1. In2GaAs3 (I-4m2): LDA length of lattice vector a 4.163 Å, unit cell dimension c 17.75 Å, density ρ 5.660 g/cm³, mean distance to the closest neighbouring atom 2.532 Å
2. Ti2MoN3 (Immm): GGA-PBEsol volume 9.5 Å^3/atom
3. Sb2SeTe2, two-dimensional structure: HSEsol computed bandgap energy 0.90 eV
4. CoZnO2 (Cm): GGA-PBEsol heat of formation -1.03 eV atom⁻¹